First-principles data

## 3C-CSi (F-43m, cubic), Sr<sub>C</sub> defect
DD-RSH-CAM results
closest strontium–silicon distance, charge state +1: 2.49 angstrom
distance of the Sr atom from the lattice site, charge +1: 0.88 angstrom

## GeSi3 (P-4m2), Sr on Ge's site, an ordered alloy
r²SCAN results
closest strontium–silicon distance, charge state 0: 2.97 angstrom
distance of the Sr atom from the lattice site, charge 0: 1.11 angstrom
closest strontium–silicon distance, charge state -1: 3.04 angstrom
distance of the Sr atom from the lattice site, charge -1: 1.10 angstrom
closest strontium–silicon distance, charge state -2: 3.04 angstrom
distance of the Sr atom from the lattice site, charge -2: 1.12 angstrom